DFT results

We ran SevenNet-0 (machine-learned potential) on Cs₂NaNbSe₄ (I4̄2m, No. 121) and found that its polycrystalline shear modulus in the Voigt-Reuss-Hill approximation is 5.39 GPa, its E_VRH is 14.40 GPa, its C11 is 27.20 GPa, its C12 is 8.80 GPa, its C13 is 7.04 GPa and its C33 is 30.42 GPa.
When HgZn5S6 (P3m1) is calculated with PET-MAD-S 1.6+D3(BJ) (machine-learned potential), the polycrystalline shear modulus in the Voigt-Reuss-Hill approximation is 28.30 GPa, the E_VRH is 75.27 GPa, the C11 is 110.8 GPa, the C12 is 56.66 GPa, the C13 is 47.22 GPa and the C33 is 140.9 GPa.
We ran EAM (force field) on Fe2Co2NiPt3 (Fmmm) and found that its polycrystalline shear modulus in the Voigt-Reuss-Hill approximation is 53.58 GPa, its E_VRH is 147.5 GPa, its highest Gamma-point phonon wavenumber of the calculated cell is 255.7 1/cm, its alloy formation enthalpy from the P4/mmm parent compounds FeCoNi₂ and FeCoPt₂ is -11.97 meV/atom, its VRH Poisson's ratio is 0.376 and its polycrystalline P-wave velocity is 4.277 km/s.
When CaMg₂PAs (P3m1, No. 156) is calculated with PET-MAD-S 1.6 (machine-learned potential), the polycrystalline shear modulus in the Voigt-Reuss-Hill approximation is 42.94 GPa, the E_VRH is 101.6 GPa, the C11 is 116.2 GPa, the C12 is 31.19 GPa, the C13 is 24.20 GPa and the C33 is 93.69 GPa.
We ran PET-OMat-S (machine-learned potential) on Pd₃Ga₂B (Pmm2, No. 25) and found that its polycrystalline shear modulus in the Voigt-Reuss-Hill approximation is 39.05 GPa, its E_VRH is 107.2 GPa, its VRH Poisson's ratio is 0.372, its polycrystalline P-wave velocity is 4.587 km/s, its transverse elastic wave velocity in the polycrystal is 2.070 km/s and its Debye temperature ΘD from the average sound velocity is 286.6 K.
We ran PET-OMat-S (machine-learned potential) on Sc₅In (P6̄2m, No. 189) and found that its polycrystalline shear modulus in the Voigt-Reuss-Hill approximation is 25.08 GPa, its E_VRH is 65.39 GPa, its C11 is 80.54 GPa, its C12 is 43.25 GPa, its C13 is 38.74 GPa and its C33 is 98.32 GPa.
When Cu₂AlInSe₄ (I4̄, No. 82) is calculated with GGA-PBEsol, the polycrystalline shear modulus in the Voigt-Reuss-Hill approximation is 25.38 GPa, the E_VRH is 67.65 GPa, the highest Gamma-point phonon wavenumber of the calculated cell is 338.2 1/cm, the alloy formation enthalpy from the I4̄2d parent compounds CuInSe₂ and CuAlSe₂ is 4.174 meV/atom, the VRH Poisson's ratio is 0.333 and the polycrystalline P-wave velocity is 4.351 km/s.
When Mg₂La₃ScZr₂O₂ (Fmmm, No. 69) is calculated with MACE-MPA-0 (machine-learned potential), the polycrystalline shear modulus in the Voigt-Reuss-Hill approximation is 36.65 GPa, the E_VRH is 94.63 GPa, the highest Gamma-point phonon wavenumber of the calculated cell is 333.6 1/cm, the VRH Poisson's ratio is 0.291, the polycrystalline P-wave velocity is 4.817 km/s and the transverse elastic wave velocity in the polycrystal is 2.616 km/s.